Formula  Symmetry  Case  Method  Remark  Result
protonolysis reaction MoO(CH3O)3Cl(g) + CH3OH(g) → MoO(CH3O)4(g) + HCl(g)  -  -  ωB97X-D3(BJ)  -  activation entropy at 298 K and 1 bar (from separated reactants, singlet path) -175.5 J/(mol K); zero-point contribution to the activation enthalpy (from separated reactants, singlet path) -6.7 kJ/mol
clean W(100)  -  one impact of a neutral 25 eV He atom, normal incidence, impact parameters 1.81 and 1.89 Å to two top-layer W atoms, slab at 0 K, depth measured from the topmost host atom, positive inward  r²SCAN molecular dynamics  one trajectory, not a mean  distance from the projectile to its nearest atom (at 169.1 fs) 3.92 Å
step MoCl5* + Si* → MoCl4* + SiCl* on Si-terminated Mo3Si(110) at a pre-existing Si coverage of 8.9 per nm²  -  slab area 1.35 × 10⁻¹⁴ cm² per cell  rev-vdW-DF2  this method missed its lab check on clean surfaces' barriers; it may split as it lands  activation barrier from the separately adsorbed reactants 0.73 eV
β-Si3N4(0001) with a mixed termination of 6.0 NH2 nm⁻² and 6.0 NH nm⁻²  -  etch step (*N)2(*NH)SiBr + HF(g) → (*N)2(*NH)SiF + HBr(g) (HF replacing Br), simulation box with 1.50 nm² in-plane area  transition-state theory on r²SCAN+rVV10  this method missed its lab check on barriers  log10 of the rate constant of crossing the barrier in s⁻¹ (from the adsorbed state, 25 °C) -13.1; log10 of the rate constant of crossing the barrier in s⁻¹ (from the adsorbed state, 250 °C) -1.6; log10 of the rate constant of crossing the barrier in s⁻¹ (from the adsorbed state, 600 °C) 4.5
(100) silicon with a 2×1 dimer reconstruction and every dimer atom singly F-terminated  -  etch step (*Si)2(*SiF)SnF + HF(g) → (*Si)2SnF2 + *SiHF (HF breaking the Sn-Si dimer bond; Sn in place of the reacting Si atom), simulation box with 1.18 nm² in-plane area  r²SCAN+rVV10  -  zero-point correction to the adsorption energy before reaction 0.08 eV
Mo  Im-3m  ordered alloy with Os on 1 of 16 Mo sites, neutral Mo15Os cell of symmetry Pm-3m  RPBE  -  mean lattice constant a (of the host's cell) 3.169 Å
tetragonal germanium(IV) oxide  -  substitutional Tc impurity at the Ge site, charge +2, spin 1/2, about D2h symmetry, nucleus: O with 3 Ge at 1.87 to 1.92 Å, 4.4 Å from the atom with the most spin, mean of 8 alike  DD-PBE0 on HSE06 geometries  -  isotropic ¹⁷O hyperfine coupling a -0.49 MHz; axial ¹⁷O hyperfine coupling b (A∥ = a + 2b) -0.45 MHz; quadrupole coupling eQVzz/h of ¹⁷O 7.91 MHz; net spin on the atom (in its Voronoi cell) 0.002 electrons
amorphous InGaZnO_x (In/Ga/Zn molar ratio 2/1/2)  -  Ga atom (bonded to 5 O; 3.75 Å from the defect) at interstitial H (charge -1; as H on metal; nearest metals In at 1.8 Å, In at 2.0 Å, Zn at 2.4 Å, Zn at 2.7 Å and In at 3.2 Å)  HSE06 on r²SCAN geometries  such values missed their lab check; a learned potential made the glass; usually not the lowest form at this charge  quadrupole coupling C_Q of ⁷¹Ga 17.1 MHz
TiO2(001) (anatase, hydroxylated, terminal OH at 4.7 nm⁻²)  -  surface O atom (bonded to Ti, and to Ti of the adsorbate; 0.5 Å below the adsorbate-free surface's top heavy atom) beside the adsorbed product of the step O-H* + TiBr4 → O-TiBr3* + HBr, adsorbed at an areal density of 0.78/nm²  r²SCAN on r²SCAN+rVV10 geometries  the real surface's full reconstruction is left out; the product may have lower forms  Bader charge of O (ground state) -1.08 e; Bader charge of O (with the core hole, counting its charge) -0.71 e
4H-carborundum  -  substitutional O impurity at the C site adjacent to the C vacancy, hexagonal and quasi-cubic C sites, net spin 0 μB at charge 0 and 1 μB at charge -1, metastable configuration at charge 0  HSE  such energies were too low in their lab check  vertical photoionization energy (electron release from charge -1) 0.54 eV; vertical emission energy if radiative (hole capture at charge -1) 2.60 eV
monoclinic HfO2(010) film with Mo(110) top and bottom electrodes and 5.6 × 10¹⁴ cm⁻² of extra oxygen  -  O atom (bonded to 4 Hf at 2.12 to 2.21 Å; 2.6 Å from the defect's centre; 4.2 Å into the monoclinic HfO2(010) from the electrode's outer plane) at N on O's site (4.5 Å into the monoclinic HfO2(010) from the electrode's outer plane) in a stack  PBEsol ΔSCF on r²SCAN geometries  atoms' shifts narrowly missed their lab check; one small model of the interface; the shift's zero is unsure by a few tenths of an eV  core-level O 1s binding-energy shift (relative to the mean line 3 to 5.5 Å from the metal in the monoclinic HfO2(010) without the defect) 0.13 eV; initial-state part of the O 1s shift (relative to the mean line 3 to 5.5 Å from the metal in the monoclinic HfO2(010) without the defect) 0.10 eV; final-state (screening) part of the O 1s shift (relative to the mean line 3 to 5.5 Å from the metal in the monoclinic HfO2(010) without the defect) 0.03 eV
(0001)-oriented α-Al2O3 with its surface hydroxylated to 15.3 bridging OH per nm²  -  C atom (in a molecule with no bond to the surface; bonded to 2 C and S) of intact adsorbed PhSH, adsorbed at an areal density of 0.73/nm²  HSE06 ΔSCF on r²SCAN+rVV10 geometries  its lab check passed, but had no case like this  core-level C 1s binding energy (from the vacuum level of the adsorbate-free surface, calibrated to one measured line) 290.11 eV
amorphous HfF4  -  reaction Hf(NMe2)2* + F* + Ga(NMe2)3(g) → Hf(NMe2)3* + GaF(NMe2)2(g) at a top Hf atom (originally bonded to 6 F), periodic surface cell, 1.39 nm² in area  ωB97M-V//r²SCAN+rVV10  not checked against measurements; a state may be metastable; one site of one small amorphous model  reaction energy of the ligand's uptake 0.35 eV
hexagonal boron nitride  -  B-on-N antisite defect adjacent to a substitutional Mg impurity at the B site, using measured cell parameters, net charge +1  r²SCAN  the vacancy's electrons may be shared out unevenly  Bader charge of B (one atom 2.9 Å from the defect's centre) 2.18 e; Bader charge of N (mean over 2 atoms 3.0 Å from the defect's centre) -2.26 e; Bader charge of B (mean over 2 atoms 3.5 Å from the defect's centre) 2.20 e; Bader charge of N (one atom 3.6 Å from the defect's centre) -2.24 e
SiO2/Si(001) stack compressed biaxially by 1.5%  -  Si atom (bonded to 3 O at 1.62 to 1.64 Å and 1 Si at 2.39 Å; 1.5 Å from the defect's centre; 1.3 Å into the amorphous SiO2 from the interface) at an O vacancy (charge 0; 2.7 Å into the amorphous SiO2 from the interface) in a stack  PBEsol ΔSCF on HSE06 geometries  atoms' shifts narrowly missed their lab check; one small model of the interface; the frozen core made Si's shifts 12% too large in test molecules; includes this model's interface dipole  core-level Si 2p binding-energy shift (relative to the mean line inside the Si without the defect) 2.84 eV; initial-state part of the Si 2p shift (relative to the mean line inside the Si without the defect) 1.40 eV; final-state (screening) part of the Si 2p shift (relative to the mean line inside the Si without the defect) 1.44 eV
one excess H₂O, molecular or hydrolysed into two hydroxyls, in a-GaZnO (Ga:Zn = 1:2)  -  at a site beside a void where it rests at charge 0 as two hydroxyls, with O bonded to Ga at 1.90 Å, Zn at 2.03 Å, Zn at 2.44 Å, and O bonded to Zn at 1.99 Å, Zn at 2.05 Å, Zn at 2.36 Å  HSE  a learned potential made the glass; not checked against measurements, and a related check on crystals missed; one site in one model  energy as two hydroxyls less that as the whole molecule -0.42 eV
homogeneous gas reaction in which WH3Br2 and SiH4 swap ligands to yield WH4Br and SiH3Br  -  -  transition-state theory with Eckart tunneling on PW6B95-D3(BJ)//ωB97X-D3(BJ)  not checked against measurements; strong spin-orbit coupling is left out  log10 of the rate constant in cm³ molecule⁻¹ s⁻¹ (100 °C, high-pressure limit) -21.4; log10 of the rate constant in cm³ molecule⁻¹ s⁻¹ (200 °C, high-pressure limit) -19.7; log10 of the rate constant in cm³ molecule⁻¹ s⁻¹ (300 °C, high-pressure limit) -18.6; log10 of the rate constant in cm³ molecule⁻¹ s⁻¹ (400 °C, high-pressure limit) -17.8
clean GaAs(110)  -  reaction Ga(CH3)3(g) → Ga(CH3)2* + CH3* (dissociative adsorption; Ga(CH3)2 goes to the Bi atom and CH3 to the Ga atom) at two bonded surface atoms (bare Ga and bare Bi), 1.35 nm² cell  r²SCAN+rVV10  -  zero-point correction to the activation barrier (from the adsorbed state) 0.00 eV; zero-point correction to the transition-state energy (relative to the separated reactants) 0.06 eV; zero-point correction to the adsorption energy before reaction 0.06 eV; zero-point correction to the reaction energy (from the separated reactants to the product) 0.05 eV
an O vacancy with added NH near the interface of amorphous HfO2 on monolayer WS2  -  1.1 Å into the amorphous HfO2 from interface 1  HISS  one site in one model; a metastable level in HSE06; the same calculation in HSE06 missed its lab check  transition level above valence band of monolayer WS2 (+1/0) 0.55 eV
aluminium arsenide  F-43m  substitutional Mn on the Al site at the As-core 30° Shockley partial, Burgers vector 1/6⟨112⟩, line along ⟨110⟩, glide plane (111), core structure: glide set, with its core atoms paired along the line, one defect per 16.1 Å of line  r²SCAN  this method missed its lab check in Si; includes the potential of a charged line, which depends on the cell  binding energy to the dislocation (positive if they attract, Fermi level 0.69 eV above the valence band) 0.54 eV; binding energy to the dislocation (positive if they attract, Fermi level 1.05 eV above the valence band) 0.54 eV
HfZrO4  Pc  Ti on Hf's site next to Y on Zr's site, polar orthorhombic phase, Hf and Zr in alternate (001) planes, charge 0, spin 1/2, about C1 symmetry, nucleus: Zr with 7 O at 1.98 to 2.29 Å, 3.15 Å from the atom with the most spin  HSE  hardly checked against measurements for such a metal; a lower, rearranged state exists; the isotropic part is numerically unsure by about 3 MHz; the isotropic part lacks core polarization  isotropic ⁹¹Zr hyperfine coupling a 3.77 MHz
beta-gallium sesquioxide  -  substitutional Mg impurity at the Ga site adjacent to a substitutional Mg impurity at the Ga site, charge 0, spin 1, on the Ga site with 4 O at a mean 1.84 Å and the Ga site with 6 O at a mean 2.00 Å, about C1 symmetry, nucleus: Mg with 6 O at 2.01 to 2.13 Å, part of the defect, 2.08 Å from the atom with the most spin  HSE  the isotropic part lacks core polarization  isotropic ²⁵Mg hyperfine coupling a 1.10 MHz; axial ²⁵Mg hyperfine coupling b (A∥ = a + 2b) -0.13 MHz
amorphous InGaZnO_x (In/Ga/Zn molar ratio 5/1/6)  -  O atom (bonded to 1 In and 3 Zn; 2.59 Å from the defect) at interstitial H (charge -1; as a hydroxyl; nearest metals Zn at 2.4 Å, In at 2.4 Å, Zn at 2.4 Å, In at 2.5 Å and Zn at 2.9 Å)  r²SCAN  such values missed their lab check; a learned potential made the glass; the structure isn't a minimum in HSE06; it may ionize in a larger cell; metals trap two of the electrons, and in HSE06 such forms are almost never as stable as charge +1  quadrupole coupling C_Q of ¹⁷O -1.70 MHz; field-gradient asymmetry η 0.85
zinc-blende gallium monoarsenide  F-43m  substitutional Cl impurity at the As site, spin-polarized, total moment 1 μB at charge state +1 and 0 μB at charge state 0  DD-r²SCAN  one charge is never the lowest (negative U); from an extrapolated curve; such values missed their lab check  relaxation energy (charge +1, from the geometry of charge 0) 1.17 eV
baddeleyite-type hafnium(IV) oxide  -  substitutional Lu impurity at the Hf site adjacent to the O vacancy, O sublattice position coordinated by 3 Hf atoms, mean separation 2.08 Å, total spin magnetization 0 μB (charge state -1), 1 μB (charge state -2)  DD-r²SCAN  the pair isn't bound at some charges; such values missed their lab check  relaxation energy (charge -1, from the geometry of charge -2) 0.87 eV; Huang Rhys factor (charge -1, from the geometry of charge -2) 21; effective phonon energy (charge -1, along the -1/-2 configuration coordinate) 33 meV; effective phonon energy (charge -2, along the -1/-2 configuration coordinate) 32 meV
LiF(100) slab  -  ligand transfer F* + PCl3 → Cl* + PFCl2, which hands Cl to a top Li atom (originally bonded to 5 F), periodic surface cell, 1.18 nm² in area  RPBE//r²SCAN+rVV10  not checked against measurements; the product has a lower form  reaction energy (from the separated reactants to the separated products) 1.30 eV
La,Mo-codoped polar orthorhombic ZrO2 (Pca2₁) with 6.25% La and 3.12% Mo on the cation sites  -  σ = 0, one Zr29La2MoO64 SQS supercell, coherent polarization reversal with polar/spacer layer exchange  GGA-PBEsol  the same calculation in r2SCAN+rVV10 missed its lab check; real films switch at far lower fields  intrinsic coercive field from the path's steepest slope (forward) 5.9 MV/cm; intrinsic coercive field from the path's steepest slope (backward) 6.9 MV/cm
shorted capacitor of tetragonal (P4mm) BaTiO3 (001) between Ru(0001) electrodes  -  11 cation planes thick, ending in TiO2, hcp Ru strained to fit the film, abrupt single-domain model  TASK on r²SCAN+rVV10 geometries  the same calculation in r2SCAN+rVV10 missed its lab check; carriers spilled into the film in r2SCAN+rVV10, so barriers and fields reflect a pinned band edge, not the interface; includes any change in the interface's bonding  change in the electron barrier on polarization switching (pointing away from the electrode minus toward it) 0.37 eV
gaseous GeH3(OSiMe3)  -  name: (trimethylsiloxy)germane  binary-encounter-Bethe (BEB) theory on Hartree-Fock orbitals with an ωB97M-V threshold  this method missed its lab check  peak total electron-impact ionization cross section 17.1 Å²
α-quartz SiO2(0001) with 9.7 geminal silanols per nm²  -  those unreacted O-H bonds that were held in place (11 per cell) around the step O-H* + SiMe3(NMe2) → O-SiMe3* + HNMe2, 1.4 nm² cell  finite-field PBEsol  not checked against measurements; each bond is taken as a local mode  summed infrared intensity of their stretches (before the step, field normal to the surface) 16 km/mol
o-Hf0.5Zr0.5O2 layer with TiN(111) contacts on both sides and a surplus of 5.6 O atoms per nm²  -  O atom (bonded to 2 Hf at 1.99 to 2.21 Å and 2 Zr at 2.12 to 2.65 Å; 2.7 Å from the defect's centre; 4.0 Å into the orthorhombic Hf0.5Zr0.5O2 from the electrode's outer plane that the polarization points towards) at H on O's site (1.9 Å into the orthorhombic Hf0.5Zr0.5O2 from the electrode's outer plane that the polarization points towards) in a stack  LAK ΔSCF on r²SCAN geometries  atoms' shifts narrowly missed their lab check; one small model of the interface; the oxide has a head-to-head domain wall; the shift's zero is unsure by a few tenths of an eV  core-level O 1s binding-energy shift (relative to the mean line 3 to 5.5 Å from the metal in the orthorhombic Hf0.5Zr0.5O2 without the defect) -0.51 eV
V_O–S pair near the amorphous Al2O3/β-Ga2O3(-201) heterointerface  -  within non-crystalline Al2O3, 1.1 Å from interface no. 1  r²SCAN  one site in one model; a metastable level in HSE06; the passivant doesn't stay bonded at the defect; includes a wider rearrangement of the stack; its depth differs with its charge; the same calculation in HSE06 missed its lab check  transition level above valence band of β-Ga2O3 (+6/+5) 1.52 eV